First-principles data

Q: What does HSE06 hybrid DFT give for the Hg$_{\mathrm{Mg}}$ defect in periclase (magnesia) (charge -1, spin 1/2, about Oh symmetry, nucleus: Mg with 6 O at 1.93 to 2.13 Å, 4.29 Å from the atom with the most spin, mean of 6 alike) (remark: the isotropic part lacks core polarization)?
A: The isotropic hyperfine constant a(²⁵Mg) is -6.51 MHz and the axial component b of the ²⁵Mg hyperfine tensor (A$_{∥}$ = A$_{iso}$ + 2b) is -0.33 MHz.

Q: What does DD-PBE0 on HSE06 geometries give for a Mg$_{\mathrm{Al}}$-Ga$_{\mathrm{Al}}$ pair in wurtzite aluminum nitride [P6$_{3}$mc, hexagonal] (charge 0, spin 1/2, about Cs symmetry, nucleus: Mg with 4 N at 1.99 to 2.24 Å, part of the defect, 2.24 Å from the atom with the most spin) (remark: the isotropic part lacks core polarization)?
A: The isotropic hyperfine constant a(²⁵Mg) is 8.76 MHz and the axial component b of the ²⁵Mg hyperfine tensor (A$_{∥}$ = A$_{iso}$ + 2b) is -1.77 MHz.

Q: What does r2SCAN on HSE06 geometries give for Li on Zn's site next to Mg on Zn's site in InGaZnO4 [P2/m] (Ga and Zn ordered in rows, charge 0, spin 1/2, about C1 symmetry, nucleus: Mg with 5 O at 1.97 to 2.17 Å, part of the defect, 4.1 Å from the atom with the most spin) (remark: the isotropic part lacks core polarization)?
A: The isotropic hyperfine constant a(²⁵Mg) is 0.21 MHz and the axial component b of the ²⁵Mg hyperfine tensor (A$_{∥}$ = A$_{iso}$ + 2b) is -0.07 MHz.

Task: estimate the PBEsol on HSE06 geometries result for a Mg$_{\mathrm{Ti}}$-F$_{\mathrm{O}}$ pair in rutile titania (charge 0, spin 1/2, about C1 symmetry, nucleus: Mg with 1 F at 2.01 Å and 5 O at 2.02 to 2.06 Å, part of the defect, 2.06 Å from the atom with the most spin) (remark: this charge is never the stable one; the isotropic part lacks core polarization).
Answer: isotropic hyperfine constant a(²⁵Mg) 2.02 MHz and axial component b of the ²⁵Mg hyperfine tensor (A$_{∥}$ = A$_{iso}$ + 2b) -0.19 MHz

Q: What does r2SCAN on HSE06 geometries give for a P$_{\mathrm{C}}$-Mg$_{\mathrm{Si}}$ pair in 4H-silicon carbide (4H polytype, charge +2, spin 3/2, on the quasi-cubic site of C and the quasi-cubic site of Si, about C3v symmetry, nucleus: Mg with 4 C at 2.09 to 2.36 Å and 1 P at 2.39 Å, part of the defect, 2.09 Å from the atom with the most spin) (remark: the isotropic part lacks core polarization)?
A: The isotropic hyperfine constant a(²⁵Mg) is -4.98 MHz and the axial component b of the ²⁵Mg hyperfine tensor (A$_{∥}$ = A$_{iso}$ + 2b) is 1.15 MHz.

Q: What does r2SCAN on HSE06 geometries give for a Mg$_{\mathrm{Zr}}$-C$_{\mathrm{O}}$ pair in monoclinic zirconium dioxide [P2$_{1}$/c, monoclinic] (charge -1, spin 1/2, on the O site with 3 Zr at a mean 2.09 Å, about C1 symmetry, nucleus: Mg with 6 O at 2.03 to 2.43 Å and 1 C at 2.50 Å, part of the defect, 2.5 Å from the atom with the most spin) (remark: this charge is never the stable one; the isotropic part lacks core polarization)?
A: The isotropic hyperfine constant a(²⁵Mg) is 0.55 MHz and the axial component b of the ²⁵Mg hyperfine tensor (A$_{∥}$ = A$_{iso}$ + 2b) is -0.12 MHz.

Task: estimate the HSE06 hybrid DFT result for a Mg$_{\mathrm{Si}}$-Mg$_{\mathrm{Si}}$ pair in alpha-quartz silicon dioxide [P3$_{2}$21, trigonal] (charge -1, spin 1/2, about C1 symmetry, nucleus: Mg with 4 O at 1.84 to 2.20 Å, part of the defect, 4.64 Å from the atom with the most spin) (remark: the isotropic part lacks core polarization).
Answer: isotropic hyperfine constant a(²⁵Mg) 0.00 MHz and axial component b of the ²⁵Mg hyperfine tensor (A$_{∥}$ = A$_{iso}$ + 2b) -0.04 MHz

Q: What does HSE06 hybrid DFT give for Mg on Ga's site next to interstitial Ga in β-Ga2O3 [C2/m] (charge +1, spin 1/2, on the Ga site with 6 O at a mean 2.00 Å, about C1 symmetry, nucleus: Mg with 6 O at 2.01 to 2.17 Å, part of the defect, 3.22 Å from the atom with the most spin) (remark: this charge is never the stable one; the isotropic part lacks core polarization)?
A: The isotropic hyperfine constant a(²⁵Mg) is 0.07 MHz and the axial component b of the ²⁵Mg hyperfine tensor (A$_{∥}$ = A$_{iso}$ + 2b) is -0.10 MHz.

Task: estimate the DD-PBE0 on HSE06 geometries result for a Mg$_{\mathrm{B}}$-C$_{\mathrm{B}}$ pair in h-boron nitride (at the measured lattice, charge -1, spin 1/2, about C1 symmetry, nucleus: Mg with 4 N at 1.88 to 2.23 Å, part of the defect, 2.75 Å from the atom with the most spin) (remark: this charge is never the stable one; the isotropic part lacks core polarization).
Answer: isotropic hyperfine constant a(²⁵Mg) -6.30 MHz and axial component b of the ²⁵Mg hyperfine tensor (A$_{∥}$ = A$_{iso}$ + 2b) -0.62 MHz

Task: estimate the PBEsol on HSE06 geometries result for a Mg$_{\mathrm{Si}}$-B$_{\mathrm{Si}}$ pair in beta-silicon nitride [P6$_{3}$/m, hexagonal] (charge -2, spin 1/2, about Cs symmetry, nucleus: Mg with 4 N at 1.93 to 2.00 Å, part of the defect, 2.0 Å from the atom with the most spin) (remark: the isotropic part lacks core polarization).
Answer: isotropic hyperfine constant a(²⁵Mg) 3.06 MHz and axial component b of the ²⁵Mg hyperfine tensor (A$_{∥}$ = A$_{iso}$ + 2b) -0.14 MHz

Task: estimate the HSE06 hybrid DFT result for a Ta$_{\mathrm{Hf}}$-Mg$_{\mathrm{Hf}}$ pair in o-hafnia [Pca2$_{1}$, orthorhombic] (charge 0, spin 1/2, about C1 symmetry, nucleus: Mg with 7 O at 2.10 to 2.44 Å, part of the defect, 2.1 Å from the atom with the most spin) (remark: this charge is never the stable one; the electron may be partly the host's own; the isotropic part lacks core polarization).
Answer: isotropic hyperfine constant a(²⁵Mg) 2.75 MHz and axial component b of the ²⁵Mg hyperfine tensor (A$_{∥}$ = A$_{iso}$ + 2b) -0.25 MHz